ordered Hf0.5Ti0.5VGe [I4mm], point defect Nb_Ti, 1 in 5 by SG4 => near-Fermi-level density of states (DOS, window half-width ≈ 0.4 eV) 0.547 states/eV per atom
Cd3Se2Te(0 1 0) surface [Fdd2], 13.2 Å film by DFT-PBEsol => E_vac − E_CBM 4.40 eV
Al2BaGa2O7 [P63/m] by DFT-r2SCAN => CBM effective mass 0.38 m_e
Ir3Rh5(1 1 0) surface [P4/mmm], 5.7 Å film by DFT-PBEsol => work function φ 5.23 eV
Ca2PtRh3 [R-3m] by DFT-HSE06 => near-Fermi-level density of states (DOS, window half-width ≈ 0.4 eV) 0.507 states/eV per atom
Ga2MoTi3(1 1 0) surface [P4/mmm], 4.5 Å film by DFT-r2SCAN => calculated bandgap energy 0.00 eV
MoNb2Se10Ta2 [R3m], neutral point defect V_Se (site 2 of 10), 45-atom cell, from the pure elements by vdW-DF (remark: doubtful: it includes the strain energy of another functional's geometry) => E_f 2.27 eV
LaAuAs [P63/mmc], Sn substituting for As, 1 in 8 by DFT-r2SCAN => substitution energy 0.65 eV
Pd3Pt4(1 0 0) surface [Immm], 5.5 Å film by DFT-HSE06 => work function φ 5.47 eV
Al5CoCu3 [I-4m2] by DFT-PBEsol => lattice constant a 3.981 Å, lattice constant c 17.05 Å, mass density 4.728 g/cm^3, mean nearest-neighbor separation 2.411 Å, minimum interatomic distance 2.399 Å
ordered HfTe0.5Se3.5 [Pm] by DFT-PBEsol => K0 36 GPa
Ni2Ag2In5Bi [P3m1], (11-20) surface, 9.0 Å film by DFT-PBEsol => work function φ 4.11 eV
In3Pd2Sc3(10-10) surface [P-62m], 19.2 Å film by r2SCAN+rVV10+SOC => calculated bandgap energy 0.00 eV
Br6CaRb4 [R-3c], neutral point defect V_Ca, 44-atom cell by vdW-DF2 => net μ_spin per cell 2 μB, largest single-site spin moment (m_max) 0.170 μB
Na2SrPbCl6 [R3], neutral Na-on-Sr antisite, 40-atom cell, from the pure elements by r2SCAN+rVV10 (remark: doubtful: it includes the strain energy of another functional's geometry) => E_f 4.91 eV
CoCr2Rh4V [I4/mmm] by DFT-PBEsol (remark: doubtful) => formation energy -0.12 eV/atom
Pt2Se2Y7(0 1 0) surface [Imm2], 15.1 Å film by r2SCAN+SOC => work function φ 3.55 eV
ordered NbW0.5Mo0.5Se4 [P3m1] by BEEF-vdW => near-Fermi-level density of states (DOS, window half-width ≈ 0.4 eV) 0.403 states/eV per atom
Ir8Y3Zr [Cm] by DFT-HSE06 (remark: doubtful: the average over energy may be far from the value at the Fermi level itself, and can even change the other way) => near-Fermi-level density of states (DOS, window half-width ≈ 0.4 eV) 0.517 states/eV per atom
Se6TeTi2, freestanding sheet by HISS => ionization energy 6.15 eV
IrMg2Nb [F-43m] by DFT-HSE06 => calculated bandgap energy 0.90 eV
Al2NiRu2(1 1 0) surface [I4mm], 8.3 Å film by DFT-HSE06 (remark: doubtful: it includes the strain energy of another functional's geometry) => surface energy γ 2.05 J m⁻²
ordered Cd0.4Zn0.6S0.4Se0.6 [R3m] by DFT-PBEsol => directionally averaged hole effective mass (harmonic mean) 0.295 m_e, G_VRH 23.05 GPa, Young's modulus (Voigt–Reuss–Hill average) 61.56 GPa, elastic tensor component C11 96.52 GPa, elastic tensor component C12 44.69 GPa
Au6MgNi [P4/mmm], neutral point defect Au_Ni, 32-atom cell by DFT-r2SCAN => average outward relaxation of the first-neighbor shell around the defect 0.061 Å, maximum host-atom displacement Δr_max 0.066 Å
Ta3NbCo8 [P-4m2], Mo substituting for Ta (next to 12 Co and 4 Ta), 1 in 6 by PET-OMat-S (machine-learned potential) => substitution energy 0.70 eV
Bi3Sr5 [P63/mcm], point defect Eu_Sr (14-fold site), 1 in 20 by DFT-PBEsol => substitution energy -0.06 eV
ordered Hf0.5Zr0.5Se1.5Te0.5 [P-3m1], neutral point defect V_Se (site 1 of 3), 36-atom cell, from the pure elements by r2SCAN+D3(BJ) => E_f 4.15 eV
Heusler Fe2MnSi, point defect Be_Mn, 1 in 8 by PBEsol+DMFT => maximum PM-phase persistent d-shell moment 2.666 μB, largest instantaneous d-electron local moment 3.013 μB
CdSbO2Cl [P21/m] by DFT-HSE06 => calculated minimum vertical band gap 3.537 eV
Cl4K2O2Os(1 0 1) surface [I4/mmm], 5.4 Å film by HISS (remark: doubtful: the cells may differ in a second way, such as a distortion that only some of them made, so their differences needn't come from the stated change) => calculated bandgap energy 4.20 eV
ordered Sr0.5Ca0.5MgCoGa2 [P4/mmm] by DFT-HSE06 => near-Fermi-level density of states (DOS, window half-width ≈ 0.4 eV) 0.230 states/eV per atom, electron spin polarization in an energy window around EF 48.43 %, largest single-site spin moment (m_max) 1.233 μB
Au5Cu6Zn(0 0 1) surface [Immm], 5.9 Å film by DFT-HSE06 (remark: doubtful) => work function φ 4.84 eV